{"compound": "clean (10-10)-oriented GaN surface", "system": "surface N atom (bonded to 3 Ga, and to Pt of the adsorbate; level with the adsorbate-free surface's top heavy atom) beside intact adsorbed Pt(MeCp)Me3, coverage 1.01 per nm²", "method": "r2SCAN+rVV10", "remark": "partly dissociated, with a bond stretched by over 18%; at best metastable, as a reacted form is lower", "minimum N–Ga bond length [Å]": 1.84, "longest N–Ga bond [Å]": 1.94, "r(N_surf–Pt_ads) [Å]": 2.39}